Relaxed structures from a DFT study of Br on Se's site in Ge4SeS3 (P-1)

They can include metastable forms and reference structures, such as a clean host or a free molecule. Learned potentials proposed many of the starting structures, and made any amorphous part.

A periodic cell (BrGe32S24Se7, charge +1), relaxed in r2SCAN+rVV10:
64
Lattice="2.3529 -11.3034 -0.0003 -11.5463 -0.0593 -0.0006 -3.515 2.8268 -10.6645" pbc="T T T"
Ge -1.33 -7.207 -9.926
Ge -6.849 -7.422 -9.457
Ge -10.305 -4.664 -9.364
Ge -4.545 -4.587 -9.385
Ge -8.01 -1.794 -9.411
Ge -2.251 -1.759 -9.437
Ge -11.421 0.97 -9.363
Ge -5.677 1.054 -9.376
S -9.22 -7.904 -9.095
S -3.532 -7.825 -9.106
S -12.727 -4.97 -9.089
S -6.928 -5.001 -9.087
S -10.387 -2.248 -9.07
S -4.631 -2.171 -9.093
S -13.828 0.611 -9.087
S -8.058 0.628 -9.065
Br -0.528 -7.801 -6.986
S -9.732 -5.097 -6.998
S -4.046 -4.972 -7.012
S -10.902 0.577 -6.998
S -5.111 0.629 -7.011
Se -6.38 -7.79 -6.94
Se -7.526 -2.144 -6.919
Se -1.762 -2.097 -6.92
Ge -9.427 -7.463 -6.737
Ge -3.87 -7.36 -6.711
Ge -7.359 -4.667 -6.705
Ge -1.678 -4.629 -6.693
Ge -10.77 -1.823 -6.702
Ge -5.009 -1.782 -6.715
Ge -2.743 0.869 -6.732
Ge -8.536 0.974 -6.702
Ge -4.13 -9.521 -3.957
Ge -11.072 -3.918 -3.962
Ge -5.322 -3.865 -3.964
Ge -8.846 -1.144 -3.972
Ge -9.88 -9.569 -3.932
Ge -7.691 -6.783 -3.942
Ge -1.934 -6.733 -3.905
Ge -3.1 -1.087 -3.947
Se -10.962 -6.441 -3.706
Se -5.184 -6.396 -3.735
S -8.702 -3.542 -3.655
S -2.944 -3.485 -3.661
Se -12.12 -0.776 -3.74
Se -6.341 -0.74 -3.737
S -7.529 -9.194 -3.644
S -1.76 -9.135 -3.635
S -4.613 -9.183 -1.579
S -8.072 -6.351 -1.581
S -2.319 -6.3 -1.554
S -5.782 -3.531 -1.591
S -0.019 -3.492 -1.587
S -9.238 -0.727 -1.595
S -3.482 -0.664 -1.58
S 1.142 -9.125 -1.503
Ge -6.979 -9.619 -1.308
Ge -1.298 -9.561 -1.276
Ge -8.166 -3.928 -1.297
Ge -2.426 -3.873 -1.295
Ge -11.607 -1.156 -1.274
Ge -4.696 -6.752 -1.23
Ge -10.446 -6.719 -1.214
Ge -5.854 -1.119 -1.243

A periodic cell (BrGe32S24Se7, charge -1), relaxed in r2SCAN+rVV10:
64
Lattice="2.3529 -11.3034 -0.0003 -11.5463 -0.0593 -0.0006 -3.515 2.8268 -10.6645" pbc="T T T"
Ge -1.263 -7.246 -9.836
Ge -6.81 -7.46 -9.433
Ge -7.991 -1.786 -9.389
Ge -2.228 -1.741 -9.412
Ge -11.41 1.015 -9.356
Ge -5.65 1.089 -9.366
Ge -10.288 -4.707 -9.299
Ge -4.508 -4.637 -9.314
S -3.482 -7.808 -9.071
S -12.714 -4.968 -9.069
S -6.9 -5.023 -9.064
S -10.367 -2.259 -9.062
S -4.606 -2.192 -9.078
S -13.826 0.63 -9.059
S -8.045 0.643 -9.057
S -9.185 -7.891 -9.028
Br -0.59 -7.804 -6.952
S -10.898 0.579 -6.998
S -5.127 0.625 -7.004
Se -6.371 -7.803 -6.911
S -9.714 -5.143 -6.922
S -4 -5.032 -6.92
Se -7.521 -2.161 -6.895
Se -1.753 -2.106 -6.893
Ge -7.355 -4.714 -6.672
Ge -1.631 -4.67 -6.665
Ge -10.761 -1.82 -6.706
Ge -5.005 -1.779 -6.712
Ge -2.724 0.863 -6.696
Ge -8.507 0.961 -6.682
Ge -9.322 -7.53 -6.596
Ge -3.794 -7.438 -6.6
Ge -9.949 -9.497 -3.982
Ge -4.166 -9.473 -3.972
Ge -7.757 -6.717 -3.981
Ge -11.1 -3.911 -3.957
Ge -5.331 -3.871 -3.956
Ge -8.869 -1.129 -3.954
Ge -1.999 -6.676 -3.948
Ge -3.113 -1.083 -3.927
Se -12.14 -0.74 -3.769
Se -6.361 -0.719 -3.753
S -7.57 -9.138 -3.715
S -1.795 -9.09 -3.67
Se -10.961 -6.428 -3.689
Se -5.193 -6.396 -3.71
S -8.722 -3.529 -3.636
S -2.949 -3.485 -3.638
S -4.644 -9.173 -1.569
S -8.127 -6.345 -1.561
S -5.805 -3.526 -1.578
S -0.043 -3.479 -1.572
S -9.284 -0.683 -1.592
S -3.514 -0.643 -1.57
S 1.132 -9.132 -1.489
S -2.359 -6.309 -1.543
Ge -7.033 -9.548 -1.357
Ge -1.301 -9.508 -1.292
Ge -8.2 -3.94 -1.273
Ge -2.449 -3.896 -1.265
Ge -11.657 -1.128 -1.288
Ge -4.737 -6.746 -1.184
Ge 1.039 -6.674 -1.181
Ge -5.888 -1.106 -1.248

A periodic cell (BrGe32S24Se7, atomic moments summing to 0.5 μB), relaxed in r2SCAN+rVV10:
64
Lattice="2.3529 -11.3034 -0.0003 -11.5463 -0.0593 -0.0006 -3.515 2.8268 -10.6645" pbc="T T T"
Ge -1.295 -7.235 -9.908
Ge -6.825 -7.451 -9.448
Ge -10.301 -4.678 -9.355
Ge -4.524 -4.618 -9.361
Ge -7.999 -1.791 -9.42
Ge -2.235 -1.753 -9.436
Ge -11.416 0.993 -9.365
Ge -5.656 1.061 -9.383
S -9.203 -7.9 -9.069
S -3.503 -7.828 -9.104
S -12.72 -4.973 -9.101
S -6.911 -5.022 -9.087
S -10.376 -2.249 -9.084
S -4.614 -2.188 -9.097
S -13.827 0.616 -9.082
S -8.047 0.629 -9.077
Br -0.561 -7.809 -6.981
S -9.727 -5.121 -6.979
S -4.017 -5.013 -6.982
S -10.898 0.574 -7.006
S -5.12 0.621 -7.017
Se -6.368 -7.806 -6.933
Se -7.52 -2.158 -6.925
Se -1.751 -2.109 -6.921
Ge -9.383 -7.492 -6.677
Ge -3.824 -7.41 -6.675
Ge -7.362 -4.695 -6.703
Ge -1.647 -4.656 -6.702
Ge -10.762 -1.827 -6.719
Ge -5.006 -1.789 -6.725
Ge -2.736 0.861 -6.721
Ge -8.518 0.959 -6.705
Ge -9.898 -9.551 -3.984
Ge -4.135 -9.514 -3.984
Ge -7.713 -6.766 -3.975
Ge -11.079 -3.924 -3.978
Ge -5.32 -3.881 -3.974
Ge -8.841 -1.153 -3.985
Ge -3.096 -1.095 -3.956
Ge -1.952 -6.717 -3.94
Se -12.118 -0.77 -3.772
Se -6.337 -0.745 -3.763
S -7.537 -9.181 -3.695
S -1.766 -9.123 -3.663
Se -10.953 -6.444 -3.71
Se -5.184 -6.409 -3.739
S -8.703 -3.553 -3.665
S -2.941 -3.495 -3.668
S -4.618 -9.191 -1.592
S -8.092 -6.357 -1.584
S -2.332 -6.316 -1.563
S -5.784 -3.539 -1.598
S -0.021 -3.496 -1.595
S -9.246 -0.721 -1.611
S -3.484 -0.668 -1.592
S 1.145 -9.141 -1.514
Ge -6.992 -9.602 -1.347
Ge -1.288 -9.55 -1.294
Ge -8.177 -3.943 -1.3
Ge -2.43 -3.896 -1.299
Ge -11.616 -1.154 -1.3
Ge -5.858 -1.123 -1.259
Ge -4.71 -6.762 -1.226
Ge -10.468 -6.739 -1.209

A periodic cell (BrGe72S54Se17, charge -1), relaxed in r2SCAN+rVV10:
144
Lattice="6.8548 8.5378 -10.6638 6.9353 8.5062 10.6651 10.3842 -8.4173 -10.6642" pbc="T T T"
Ge 14.567 1.196 -17.377
Ge 14.247 -0.897 -14.618
Ge 16.461 1.875 -14.592
Ge 13.078 4.744 -14.636
Ge 18.844 4.775 -14.628
Se 14.39 -3.431 -14.386
Se 13.229 2.216 -14.391
Se 18.985 2.245 -14.392
S 16.619 -0.532 -14.322
S 15.454 5.107 -14.319
S 21.212 5.149 -14.314
S 12.591 5.063 -12.266
S 18.369 5.096 -12.251
S 11.492 -3.395 -12.23
S 13.78 -0.583 -12.245
S 10.296 2.243 -12.25
S 16.084 2.275 -12.218
Ge 11.392 -0.968 -11.955
Ge 10.204 4.666 -11.972
Ge 15.979 4.701 -11.957
Ge 13.709 1.839 -11.895
Ge 12.536 7.482 -11.913
Ge 18.303 7.511 -11.891
Ge 10.268 -7.178 -9.845
Ge 12.811 -4.541 -9.351
Ge 9.299 -1.675 -9.41
Ge 15.075 -1.66 -9.41
Ge 11.64 1.126 -9.358
Ge 17.397 1.163 -9.36
Ge 8.133 3.974 -9.432
Ge 13.915 3.991 -9.418
Ge 19.67 4.03 -9.424
Ge 22.007 6.87 -9.369
Ge 10.492 6.782 -9.349
Ge 16.245 6.824 -9.349
S 10.397 -4.858 -9.099
S 12.706 -2.119 -9.075
S 9.241 0.746 -9.061
S 15.001 0.765 -9.066
S 11.535 3.545 -9.088
S 17.294 3.589 -9.086
S 8.093 6.394 -9.069
S 13.85 6.412 -9.063
S 19.619 6.454 -9.067
S 10.387 9.202 -9.065
S 16.118 9.242 -9.065
S 21.807 9.3 -9.12
S 7.557 -4.939 -6.992
S 6.377 0.701 -7.003
S 12.167 0.711 -7
S 5.242 6.329 -7.011
S 10.999 6.353 -6.994
S 16.772 6.395 -6.99
Br 7.459 9.192 -6.997
Se 9.788 -2.066 -6.918
Se 8.608 3.595 -6.931
Se 14.393 3.609 -6.928
Se 20.158 3.644 -6.934
Se 13.188 9.258 -6.93
Se 18.994 9.298 -6.942
Ge 9.937 -4.599 -6.701
Ge 6.525 -1.708 -6.714
Ge 12.312 -1.698 -6.705
Ge 8.748 1.047 -6.689
Ge 14.54 1.072 -6.696
Ge 5.362 3.916 -6.723
Ge 11.142 3.943 -6.718
Ge 16.912 3.982 -6.716
Ge 7.625 6.548 -6.704
Ge 13.374 6.709 -6.699
Ge 19.143 6.761 -6.696
Ge 10.216 9.612 -6.691
Ge 15.723 9.644 -6.7
Ge 5.052 1.866 -3.974
Ge 10.811 1.891 -3.971
Ge 9.631 7.561 -3.968
Ge 15.423 7.564 -3.965
Ge 17.636 10.34 -3.955
Ge 14.248 13.241 -3.972
Ge 8.447 -1.025 -3.949
Ge 14.207 -0.98 -3.943
Ge 16.614 1.923 -3.933
Ge 7.273 4.633 -3.939
Ge 13.043 4.659 -3.942
Ge 18.811 4.709 -3.94
Ge 11.872 10.332 -3.945
Se 5.205 -0.665 -3.737
Se 10.959 -0.637 -3.719
Se 16.731 -0.602 -3.744
S 7.424 2.228 -3.673
S 18.968 2.288 -3.665
Se 9.788 5.025 -3.731
Se 15.562 5.028 -3.697
S 12.01 7.921 -3.672
Se 14.384 10.705 -3.736
S 16.623 13.586 -3.666
S 13.189 2.258 -3.638
S 17.791 7.932 -3.649
S 2.285 -0.64 -1.59
S 8.052 -0.605 -1.577
S 13.82 -0.573 -1.566
S 4.56 2.172 -1.596
S 10.325 2.214 -1.602
S 6.865 5.046 -1.578
S 12.629 5.084 -1.58
S 9.148 7.865 -1.588
S 14.919 7.898 -1.602
S 11.454 10.735 -1.579
S 13.756 13.551 -1.594
S 16.108 2.238 -1.497
Ge 2.175 1.783 -1.326
Ge 7.94 1.816 -1.305
Ge 13.662 1.84 -1.27
Ge 6.756 7.473 -1.298
Ge 12.527 7.507 -1.318
Ge 11.35 13.154 -1.292
Ge 13.703 15.961 -1.276
Ge 4.493 4.599 -1.234
Ge 10.263 4.636 -1.244
Ge 16.06 4.704 -1.204
Ge 9.071 10.286 -1.235
Ge 14.863 10.312 -1.242
Ge 5.906 1.112 1.223
Ge 11.653 1.146 1.235
Ge 10.466 6.802 1.238
Ge 8.205 3.929 1.311
Ge 13.96 3.967 1.319
Ge 12.796 9.615 1.296
S 5.818 3.527 1.601
S 11.573 3.567 1.604
S 8.096 6.355 1.578
S 13.861 6.389 1.584
S 10.406 9.22 1.601
S 12.696 12.037 1.568
S 2.978 3.45 3.675
S 8.715 3.517 3.675
Se 5.18 6.377 3.739
Se 10.949 6.406 3.732
S 7.553 9.174 3.666
Ge 7.7 6.763 3.945
Ge 5.351 3.836 3.974
Ge 11.086 3.877 3.977
Ge 9.927 9.529 3.97
Ge 9.629 7.457 6.698

A periodic cell (BrGe72S54Se17, atomic moments summing to 0.5 μB), relaxed in r2SCAN+rVV10:
144
Lattice="6.8548 8.5378 -10.6638 6.9353 8.5062 10.6651 10.3842 -8.4173 -10.6642" pbc="T T T"
Ge 14.551 1.201 -17.387
Ge 14.259 -0.904 -14.618
Ge 16.47 1.869 -14.584
Ge 13.084 4.739 -14.631
Ge 18.853 4.767 -14.622
Se 14.395 -3.435 -14.385
Se 13.228 2.212 -14.393
S 16.628 -0.539 -14.319
S 15.455 5.102 -14.318
S 21.221 5.144 -14.312
S 13.78 -0.584 -12.25
S 12.595 5.059 -12.262
S 18.368 5.085 -12.254
S 11.488 -3.399 -12.226
S 10.31 2.237 -12.241
S 16.084 2.272 -12.219
Ge 11.394 -0.973 -11.953
Ge 10.211 4.658 -11.965
Ge 15.976 4.696 -11.956
Ge 13.709 1.835 -11.896
Ge 12.539 7.476 -11.908
Ge 18.3 7.499 -11.894
Ge 10.249 -7.154 -9.912
Ge 12.804 -4.53 -9.365
Ge 9.297 -1.67 -9.409
Ge 15.077 -1.655 -9.412
Ge 11.639 1.128 -9.351
Ge 17.401 1.163 -9.357
Ge 8.128 3.97 -9.428
Ge 13.907 3.995 -9.411
Ge 19.673 4.025 -9.416
Ge 22.006 6.864 -9.371
Ge 10.482 6.774 -9.349
Ge 16.238 6.819 -9.346
S 10.394 -4.854 -9.101
S 12.708 -2.113 -9.075
S 9.242 0.749 -9.052
S 15.009 0.766 -9.058
S 11.531 3.547 -9.081
S 17.298 3.587 -9.08
S 8.085 6.391 -9.065
S 13.847 6.416 -9.057
S 19.624 6.447 -9.058
S 10.365 9.199 -9.075
S 16.112 9.241 -9.066
S 21.817 9.291 -9.12
S 7.538 -4.934 -6.998
S 6.375 0.7 -6.996
S 12.166 0.712 -6.992
S 5.237 6.33 -7.008
S 10.998 6.359 -6.994
S 16.769 6.395 -6.988
Br 7.474 9.191 -6.984
Se 9.784 -2.063 -6.917
Se 15.562 -2.033 -6.923
Se 8.608 3.598 -6.926
Se 14.39 3.611 -6.923
Se 20.154 3.642 -6.927
Se 13.188 9.261 -6.93
Se 18.98 9.298 -6.933
Ge 9.912 -4.589 -6.707
Ge 6.521 -1.707 -6.709
Ge 12.306 -1.694 -6.707
Ge 8.741 1.056 -6.683
Ge 14.534 1.08 -6.693
Ge 5.351 3.914 -6.721
Ge 11.137 3.952 -6.713
Ge 16.907 3.987 -6.714
Ge 7.609 6.549 -6.704
Ge 13.368 6.723 -6.692
Ge 19.137 6.764 -6.69
Ge 10.152 9.622 -6.711
Ge 15.717 9.656 -6.704
Ge 5.053 1.857 -3.967
Ge 10.825 1.879 -3.961
Ge 9.647 7.543 -3.955
Ge 15.431 7.554 -3.956
Ge 14.254 13.223 -3.964
Ge 8.451 -1.03 -3.943
Ge 14.208 -0.988 -3.942
Ge 16.621 1.908 -3.93
Ge 7.277 4.627 -3.93
Ge 13.049 4.651 -3.93
Ge 18.817 4.703 -3.934
Ge 11.878 10.315 -3.928
Ge 17.646 10.333 -3.945
Se 5.202 -0.671 -3.732
Se 10.962 -0.647 -3.72
S 7.421 2.224 -3.66
S 18.972 2.282 -3.657
Se 9.789 5.012 -3.723
Se 15.565 5.021 -3.699
S 12.02 7.908 -3.651
Se 8.605 10.657 -3.725
Se 14.387 10.697 -3.726
S 16.625 13.578 -3.659
S 13.2 2.249 -3.632
S 17.799 7.928 -3.647
S 2.286 -0.649 -1.586
S 8.053 -0.613 -1.574
S 13.816 -0.584 -1.567
S 4.559 2.173 -1.59
S 10.328 2.206 -1.596
S 6.866 5.04 -1.572
S 12.637 5.07 -1.57
S 9.156 7.858 -1.588
S 14.931 7.891 -1.594
S 11.462 10.726 -1.57
S 13.757 13.546 -1.587
S 16.096 2.248 -1.498
Ge 2.185 1.769 -1.322
Ge 7.943 1.807 -1.298
Ge 13.651 1.826 -1.269
Ge 6.764 7.466 -1.296
Ge 12.54 7.493 -1.297
Ge 11.356 13.146 -1.29
Ge 13.708 15.949 -1.273
Ge 4.494 4.602 -1.232
Ge 10.268 4.628 -1.235
Ge 16.052 4.719 -1.202
Ge 9.083 10.278 -1.235
Ge 14.876 10.307 -1.234
Ge 5.886 1.119 1.232
Ge 11.636 1.152 1.242
Ge 10.467 6.798 1.246
Ge 8.201 3.931 1.309
Ge 13.949 3.977 1.313
Ge 12.797 9.611 1.304
S 5.814 3.533 1.602
S 11.565 3.57 1.606
S 8.095 6.354 1.579
S 13.859 6.396 1.585
S 10.407 9.217 1.603
S 12.693 12.034 1.575
S 2.976 3.457 3.665
S 8.716 3.521 3.674
Se 10.946 6.411 3.74
S 7.547 9.169 3.668
Ge 7.697 6.761 3.945
Ge 5.347 3.859 3.973
Ge 11.086 3.885 3.979
Ge 9.918 9.529 3.969
Ge 9.63 7.445 6.703
Se 6.349 7.806 6.925

A periodic cell (BrGe72S54Se17, charge +1), relaxed in r2SCAN+rVV10:
144
Lattice="6.8548 8.5378 -10.6638 6.9353 8.5062 10.6651 10.3842 -8.4173 -10.6642" pbc="T T T"
Ge 14.538 1.209 -17.383
Ge 14.261 -0.905 -14.613
Ge 16.488 1.859 -14.593
Ge 13.083 4.741 -14.623
Ge 18.849 4.771 -14.615
Se 13.231 2.212 -14.402
S 16.632 -0.545 -14.322
S 15.457 5.098 -14.328
S 21.222 5.144 -14.318
S 10.316 2.225 -12.251
S 12.592 5.054 -12.251
S 11.488 -3.405 -12.236
S 13.771 -0.587 -12.245
S 16.082 2.262 -12.236
S 18.357 5.079 -12.245
Ge 11.386 -0.978 -11.955
Ge 10.208 4.644 -11.965
Ge 15.966 4.685 -11.962
Ge 13.705 1.829 -11.905
Ge 12.54 7.466 -11.902
Ge 18.289 7.487 -11.897
Ge 10.234 -7.137 -9.971
Ge 12.809 -4.517 -9.377
Ge 9.299 -1.664 -9.41
Ge 15.085 -1.646 -9.413
Ge 17.409 1.173 -9.354
Ge 8.124 3.973 -9.436
Ge 13.905 4.004 -9.408
Ge 19.677 4.027 -9.412
Ge 10.482 6.774 -9.36
Ge 22.01 6.86 -9.374
Ge 11.642 1.138 -9.345
Ge 16.241 6.825 -9.345
S 10.401 -4.845 -9.119
S 12.712 -2.101 -9.064
S 9.248 0.752 -9.055
S 15.019 0.771 -9.068
S 11.527 3.559 -9.065
S 17.298 3.597 -9.067
S 8.083 6.393 -9.08
S 13.853 6.423 -9.066
S 19.633 6.444 -9.064
S 10.349 9.204 -9.084
S 16.108 9.249 -9.058
S 21.823 9.286 -9.115
S 7.529 -4.932 -7.004
S 6.376 0.701 -6.995
S 12.166 0.711 -6.984
S 5.24 6.325 -7.006
S 10.99 6.365 -6.999
S 16.764 6.397 -6.982
Br 7.487 9.18 -6.977
Se 9.782 -2.069 -6.921
Se 15.562 -2.035 -6.924
Se 8.602 3.604 -6.932
Se 14.381 3.613 -6.919
Se 20.15 3.637 -6.923
Se 13.18 9.269 -6.928
Se 18.976 9.297 -6.921
Ge 9.902 -4.594 -6.726
Ge 6.514 -1.703 -6.696
Ge 12.298 -1.691 -6.698
Ge 8.739 1.06 -6.69
Ge 14.535 1.08 -6.702
Ge 5.336 3.91 -6.712
Ge 11.123 3.965 -6.699
Ge 16.892 3.995 -6.704
Ge 7.607 6.546 -6.716
Ge 13.359 6.733 -6.699
Ge 19.135 6.763 -6.696
Ge 10.107 9.625 -6.721
Ge 15.704 9.671 -6.693
Ge 8.464 -1.037 -3.955
Ge 5.049 1.853 -3.955
Ge 17.658 10.325 -3.955
Ge 14.249 13.218 -3.956
Ge 14.216 -0.993 -3.95
Ge 10.834 1.884 -3.949
Ge 16.624 1.901 -3.924
Ge 7.286 4.62 -3.936
Ge 13.061 4.649 -3.934
Ge 18.824 4.699 -3.942
Ge 9.643 7.545 -3.942
Ge 15.424 7.557 -3.948
Ge 11.88 10.304 -3.934
Se 5.201 -0.673 -3.727
Se 10.971 -0.644 -3.723
S 7.418 2.221 -3.655
S 18.971 2.28 -3.653
Se 4.012 4.982 -3.719
Se 9.792 5.012 -3.722
Se 15.57 5.023 -3.691
S 17.796 7.924 -3.652
Se 8.613 10.662 -3.731
Se 14.384 10.693 -3.724
S 16.62 13.572 -3.66
S 13.212 2.246 -3.628
S 12.018 7.904 -3.648
S 2.288 -0.665 -1.594
S 8.058 -0.63 -1.585
S 13.813 -0.595 -1.575
S 4.555 2.169 -1.573
S 10.327 2.199 -1.581
S 6.869 5.027 -1.58
S 12.645 5.061 -1.573
S 9.154 7.854 -1.578
S 14.928 7.885 -1.58
S 11.466 10.719 -1.581
S 13.749 13.536 -1.575
S 16.073 2.261 -1.49
Ge 2.19 1.75 -1.32
Ge 7.942 1.789 -1.296
Ge 13.626 1.809 -1.26
Ge 6.764 7.455 -1.299
Ge 12.536 7.486 -1.29
Ge 11.348 13.138 -1.295
Ge 13.709 15.93 -1.265
Ge 4.494 4.597 -1.23
Ge 10.267 4.62 -1.233
Ge 16.05 4.739 -1.191
Ge 9.085 10.272 -1.242
Ge 14.876 10.298 -1.236
Ge 5.874 1.127 1.228
Ge 10.469 6.8 1.246
Ge 11.629 1.156 1.251
Ge 8.209 3.943 1.3
Ge 13.95 3.993 1.305
Ge 12.799 9.617 1.302
S 5.819 3.542 1.583
S 11.572 3.571 1.594
S 8.093 6.364 1.587
S 13.857 6.408 1.595
S 10.411 9.215 1.589
S 12.683 12.041 1.583
S 2.978 3.456 3.656
S 8.716 3.525 3.668
Se 10.945 6.41 3.741
S 7.549 9.166 3.669
Ge 5.351 3.862 3.956
Ge 11.09 3.885 3.97
Ge 7.688 6.764 3.954
Ge 9.92 9.525 3.957
Ge 9.636 7.432 6.693
Se 6.356 7.808 6.939

A periodic cell (BrGe32S24Se7, charge -1), relaxed in r2SCAN+rVV10:
64
Lattice="2.3529 -11.3034 -0.0003 -11.5463 -0.0593 -0.0006 -3.515 2.8268 -10.6645" pbc="T T T"
Ge -1.317 -7.178 -9.954
Ge -6.802 -7.468 -9.489
Ge -7.969 -1.831 -9.4
Ge -2.225 -1.762 -9.381
Ge -5.636 1.04 -9.392
Ge -4.597 -4.627 -9.314
Ge -11.368 1.016 -9.277
S -3.498 -7.837 -9.152
Ge -10.336 -4.656 -9.242
S -12.803 -4.939 -9.118
S -10.378 -2.199 -9.143
S -4.628 -2.198 -9.082
S -13.792 0.613 -9.061
S -8.019 0.614 -9.142
S -9.117 -7.876 -8.981
S -6.988 -5.084 -9.033
Se -6.226 -7.979 -7.011
Br -0.576 -7.814 -7.026
S -4.071 -5.013 -6.983
S -10.821 0.55 -6.981
S -5.107 0.633 -7.027
S -10.072 -4.847 -6.906
Se -7.545 -2.151 -6.946
Se -1.703 -2.138 -6.903
Ge -10.665 -1.932 -6.756
Ge -8.412 0.764 -6.753
Ge -3.77 -7.412 -6.742
Ge -7.639 -5.068 -6.655
Ge -1.654 -4.676 -6.726
Ge -5.076 -1.797 -6.726
Ge -2.739 0.982 -6.731
Ge -8.937 -7.316 -6.612
Ge -9.834 -9.497 -4.181
Ge -4.095 -9.527 -3.995
Ge -11.105 -3.902 -3.991
Ge -5.362 -3.862 -4.018
Ge -8.841 -1.149 -4.011
Ge -3.082 -1.096 -3.987
Ge -7.686 -6.784 -3.895
Ge -1.923 -6.749 -3.932
Se -12.103 -0.754 -3.807
Se -6.325 -0.751 -3.759
S -7.499 -9.191 -3.691
S -1.719 -9.149 -3.669
Se -10.953 -6.441 -3.71
Se -5.189 -6.389 -3.736
S -8.73 -3.547 -3.66
S -2.964 -3.5 -3.676
S -4.594 -9.203 -1.617
S -8.094 -6.331 -1.551
S -2.335 -6.305 -1.565
S -5.81 -3.538 -1.617
S -0.045 -3.463 -1.596
S -9.239 -0.704 -1.625
S -3.464 -0.67 -1.607
S 1.183 -9.126 -1.525
Ge -6.976 -9.602 -1.344
Ge -1.246 -9.558 -1.288
Ge -8.193 -3.899 -1.285
Ge -2.442 -3.871 -1.313
Ge -11.62 -1.113 -1.337
Ge -5.845 -1.124 -1.251
Ge -10.476 -6.75 -1.207
Ge -4.696 -6.769 -1.218

A periodic cell (BrGe72S54Se17, charge -1), relaxed in r2SCAN+rVV10:
144
Lattice="6.8548 8.5378 -10.6638 6.9353 8.5062 10.6651 10.3842 -8.4173 -10.6642" pbc="T T T"
Ge 14.561 1.186 -17.404
Ge 14.273 -0.927 -14.645
Ge 16.493 1.844 -14.606
Ge 13.087 4.727 -14.64
Ge 18.861 4.752 -14.64
Se 13.232 2.2 -14.41
S 16.639 -0.56 -14.329
S 15.456 5.094 -14.316
S 21.225 5.13 -14.299
S 13.783 -0.606 -12.284
S 10.308 2.226 -12.256
S 12.595 5.034 -12.279
S 18.362 5.073 -12.26
S 11.491 -3.414 -12.237
S 16.086 2.253 -12.245
Ge 11.404 -0.988 -11.955
Ge 10.209 4.648 -11.982
Ge 15.978 4.672 -11.959
Ge 13.713 1.814 -11.912
Ge 12.544 7.456 -11.899
Ge 18.303 7.48 -11.896
Ge 10.253 -7.169 -9.86
Ge 9.325 -1.696 -9.379
Ge 15.1 -1.643 -9.362
Ge 17.415 1.173 -9.378
Ge 13.953 3.929 -9.42
Ge 8.163 3.978 -9.414
Ge 19.698 4.009 -9.408
Ge 16.277 6.795 -9.379
Ge 22.011 6.854 -9.371
Ge 11.693 1.103 -9.316
Ge 10.521 6.822 -9.312
Ge 12.801 -4.516 -9.25
S 10.352 -4.846 -9.137
S 12.697 -2.06 -9.14
S 15.028 0.803 -9.133
S 11.566 3.537 -9.113
S 17.322 3.597 -9.095
S 13.897 6.345 -9.122
S 8.118 6.4 -9.056
S 19.638 6.427 -9.063
S 16.166 9.22 -9.096
S 21.796 9.279 -9.136
S 9.283 0.727 -9.049
S 10.464 9.234 -9.013
Br 7.412 9.194 -7.066
S 7.53 -4.959 -7.012
S 6.396 0.679 -7.005
S 12.211 0.695 -6.99
S 5.233 6.319 -7.018
S 11.07 6.332 -6.989
S 16.767 6.39 -7.011
Se 13.336 9.083 -7.011
Se 18.991 9.275 -6.957
S 13.056 -4.728 -6.913
Se 9.82 -2.104 -6.908
Se 15.469 -1.937 -6.911
Se 8.648 3.585 -6.933
Se 14.401 3.575 -6.934
Ge 12.383 -1.776 -6.763
Ge 9.946 -4.624 -6.742
Ge 6.525 -1.737 -6.722
Ge 14.606 0.954 -6.743
Ge 8.771 1.052 -6.696
Ge 5.371 3.91 -6.73
Ge 11.194 3.924 -6.749
Ge 16.886 3.975 -6.729
Ge 13.473 6.57 -6.75
Ge 7.596 6.685 -6.716
Ge 19.131 6.757 -6.7
Ge 15.793 9.589 -6.724
Ge 10.57 9.842 -6.645
Ge 14.224 -1.007 -3.966
Ge 5.057 1.842 -3.962
Ge 10.846 1.874 -3.969
Ge 15.437 7.547 -3.963
Ge 9.645 7.565 -4.012
Ge 17.652 10.33 -3.96
Ge 14.23 13.221 -4.02
Ge 8.463 -1.042 -3.95
Ge 16.632 1.899 -3.925
Ge 7.281 4.622 -3.928
Ge 13.058 4.638 -3.944
Ge 18.829 4.687 -3.934
Ge 11.872 10.301 -3.882
Se 5.202 -0.678 -3.726
Se 10.969 -0.645 -3.706
S 7.421 2.216 -3.659
Se 4.019 4.968 -3.714
Se 9.786 5.011 -3.733
Se 15.569 5.015 -3.702
S 17.8 7.924 -3.653
Se 8.623 10.645 -3.729
Se 14.372 10.695 -3.736
S 16.618 13.57 -3.671
S 13.217 2.238 -3.633
S 18.98 2.268 -3.635
S 12.017 7.907 -3.646
S 2.289 -0.675 -1.574
S 8.055 -0.631 -1.582
S 13.818 -0.602 -1.585
S 4.57 2.157 -1.586
S 10.337 2.196 -1.606
S 6.868 5.014 -1.561
S 12.633 5.059 -1.581
S 9.151 7.854 -1.596
S 14.92 7.886 -1.607
S 13.742 13.527 -1.604
S 16.093 2.234 -1.506
S 11.459 10.721 -1.542
Ge 2.204 1.74 -1.292
Ge 7.95 1.79 -1.295
Ge 13.65 1.809 -1.27
Ge 10.254 4.622 -1.253
Ge 6.778 7.444 -1.292
Ge 12.526 7.475 -1.297
Ge 14.878 10.304 -1.251
Ge 11.353 13.149 -1.28
Ge 13.712 15.918 -1.258
Ge 4.498 4.591 -1.21
Ge 16.058 4.704 -1.199
Ge 9.071 10.258 -1.237
Ge 5.93 1.08 1.155
Ge 11.667 1.143 1.225
Ge 13.959 3.953 1.32
Ge 10.431 6.77 1.266
Ge 12.813 9.594 1.307
Ge 8.161 3.908 1.355
S 11.568 3.556 1.598
S 8.058 6.334 1.601
S 13.872 6.379 1.58
S 10.419 9.197 1.608
S 12.718 12.026 1.577
S 5.794 3.436 1.666
S 7.55 9.193 3.647
S 8.718 3.466 3.692
Se 10.943 6.383 3.744
Se 9.79 12.041 3.742
Ge 5.137 3.458 4.02
Ge 11.079 3.854 3.969
Ge 7.554 6.774 3.955
Ge 9.91 9.508 3.963
Ge 9.627 7.431 6.704
Se 6.365 7.802 6.939
